First-principles data

1. glassy Sc$_2$O$_3$: r2SCAN+rVV10 (remark: a learned potential made the glass) clamped-ion relative permittivity 4.31, static dielectric constant (electronic + ionic) 20.2
2. glassy Al-Ta-Ti-O (cation ratio Al:Ta:Ti = 70:24:6): r2SCAN+rVV10 (remark: a learned potential made the glass) clamped-ion relative permittivity 3.42, static dielectric constant (electronic + ionic) 13.2
3. glassy Si$_{38.6}$Mg$_{3.8}$O$_{10.4}$N$_{47.2}$: r2SCAN+rVV10 (remark: a learned potential made the glass) clamped-ion relative permittivity 3.85, static dielectric constant (electronic + ionic) 8.45
4. glassy Al-Si-Ba-Sr-O (cation ratio Al:Si:Ba:Sr = 71:16:8:5): r2SCAN+rVV10 (remark: a learned potential made the glass) clamped-ion relative permittivity 2.70, static dielectric constant (electronic + ionic) 8.51
5. glassy (Si$_{0.86}$Ti$_{0.14}$)O$_2$: r2SCAN+rVV10 (remark: a learned potential made the glass; the cells have voids) clamped-ion relative permittivity 2.40, static dielectric constant (electronic + ionic) 4.59
6. amorphous Zr36Hf35La29 oxide: r2SCAN+rVV10 (remark: a learned potential made the glass) clamped-ion relative permittivity 4.36, static dielectric constant (electronic + ionic) 23.4
7. glassy IGTO (Ga:In:Sn = 37:32:31): r2SCAN+rVV10 (remark: a learned potential made the glass) clamped-ion relative permittivity 4.09, static dielectric constant (electronic + ionic) 14.0
8. glassy Al-Mg-La-O (cation ratio Al:Mg:La = 70:24:6): r2SCAN+rVV10 (remark: a learned potential made the glass) clamped-ion relative permittivity 2.90, static dielectric constant (electronic + ionic) 9.91
9. glassy Ti-Bi-Ta-La-O (cation ratio Ti:Bi:Ta:La = 33:31:24:12): r2SCAN+rVV10 (remark: a learned potential made the glass) clamped-ion relative permittivity 5.11, static dielectric constant (electronic + ionic) 31.2
10. amorphous Hf61Zr32Y7 oxide: r2SCAN+rVV10 (remark: a learned potential made the glass) clamped-ion relative permittivity 4.47, static dielectric constant (electronic + ionic) 21.1
11. amorphous Zr50Bi25W25 oxide: r2SCAN+rVV10 (remark: a learned potential made the glass) clamped-ion relative permittivity 4.44, static dielectric constant (electronic + ionic) 22.4
12. glassy Hf-Sr-Zr-O (cation ratio Hf:Sr:Zr = 70:19:11): r2SCAN+rVV10 (remark: a learned potential made the glass) clamped-ion relative permittivity 4.04, static dielectric constant (electronic + ionic) 17.8
13. amorphous In57Ga33Zn10 oxide: r2SCAN+rVV10 (remark: a learned potential made the glass) clamped-ion relative permittivity 4.18, static dielectric constant (electronic + ionic) 14.8
14. glassy B-Si-P-O (cation ratio B:Si:P = 53:41:6): r2SCAN+rVV10 (remark: a learned potential made the glass; the cells have voids) clamped-ion relative permittivity 2.14, static dielectric constant (electronic + ionic) 3.66
15. glassy arsenic-sulfur (38 at.% As and 62 at.% S): r2SCAN+rVV10 (remark: a learned potential made the glass) clamped-ion relative permittivity 6.06, static dielectric constant (electronic + ionic) 8.72
16. glassy Ta-Al-Hf-O (cation ratio Ta:Al:Hf = 38:31:31): r2SCAN+rVV10 (remark: a learned potential made the glass) clamped-ion relative permittivity 3.84, static dielectric constant (electronic + ionic) 14.2
17. amorphous Zn66Hf17Sn17 oxide: r2SCAN+rVV10 (remark: a learned potential made the glass) clamped-ion relative permittivity 4.26, static dielectric constant (electronic + ionic) 15.6
18. glassy Ba-B-Si-O (cation ratio Ba:B:Si = 38:31:31): r2SCAN+rVV10 (remark: a learned potential made the glass) clamped-ion relative permittivity 2.70, static dielectric constant (electronic + ionic) 9.19
19. glassy Si-B-O (cation ratio Si:B = 73:27): r2SCAN+rVV10 (remark: a learned potential made the glass; the cells have voids) clamped-ion relative permittivity 2.10, static dielectric constant (electronic + ionic) 3.55
20. amorphous Si62N38 at 2.821 g/cm³: r2SCAN+rVV10 (remark: a learned potential made the glass) clamped-ion relative permittivity 9.71, static dielectric constant (electronic + ionic) 14.8
21. glassy Zn-In-Zr-Ga-O (cation ratio Zn:In:Zr:Ga = 34:30:25:11): r2SCAN+rVV10 (remark: a learned potential made the glass) clamped-ion relative permittivity 4.29, static dielectric constant (electronic + ionic) 18.0
22. amorphous Hf93Ti7 oxide: r2SCAN+rVV10 (remark: a learned potential made the glass) clamped-ion relative permittivity 4.43, static dielectric constant (electronic + ionic) 19.9
23. glassy Si:H (42 at.% H, mass density 1.776 g cm⁻³): r2SCAN+rVV10 (remark: a learned potential made the glass) clamped-ion relative permittivity 8.12, static dielectric constant (electronic + ionic) 9.63
24. glassy Ta-doped TiO$_2$ (14 cation % Ta): r2SCAN+rVV10 (remark: a learned potential made the glass) clamped-ion relative permittivity 5.45, static dielectric constant (electronic + ionic) 29.3
25. glassy Ge$_2$As$_3$Se$_5$: r2SCAN+rVV10 (remark: a learned potential made the glass) clamped-ion relative permittivity 8.20, static dielectric constant (electronic + ionic) 11.7
26. amorphous Sn65Al26Mg9 oxide: r2SCAN+rVV10 (remark: a learned potential made the glass) clamped-ion relative permittivity 3.91, static dielectric constant (electronic + ionic) 13.6
27. glassy Hf-La-Sr-O (cation ratio Hf:La:Sr = 58:34:8): r2SCAN+rVV10 (remark: a learned potential made the glass) clamped-ion relative permittivity 4.17, static dielectric constant (electronic + ionic) 22.3
28. amorphous In50Sn29Al21 oxide: r2SCAN+rVV10 (remark: a learned potential made the glass) clamped-ion relative permittivity 4.09, static dielectric constant (electronic + ionic) 14.3
29. glassy Sn-Zn-W-Ga-O (cation ratio Sn:Zn:W:Ga = 51:22:20:7): r2SCAN+rVV10 (remark: a learned potential made the glass) clamped-ion relative permittivity 4.08, static dielectric constant (electronic + ionic) 15.2
30. glassy germanium-antimony-tellurium-selenium (30 at.% Ge, 15 at.% Sb, 18 at.% Te and 37 at.% Se): r2SCAN+rVV10 (remark: a learned potential made the glass) clamped-ion relative permittivity 13.1, static dielectric constant (electronic + ionic) 27.4
31. glassy Al$_{27}$Si$_{9.1}$B$_{7.4}$O$_{30}$N$_{26.6}$: r2SCAN+rVV10 (remark: a learned potential made the glass) clamped-ion relative permittivity 3.37, static dielectric constant (electronic + ionic) 8.97
32. glassy germanium-antimony-tellurium-selenium (28 at.% Ge, 19 at.% Sb, 28 at.% Te and 25 at.% Se): r2SCAN+rVV10 (remark: a learned potential made the glass) clamped-ion relative permittivity 16.2, static dielectric constant (electronic + ionic) 33.6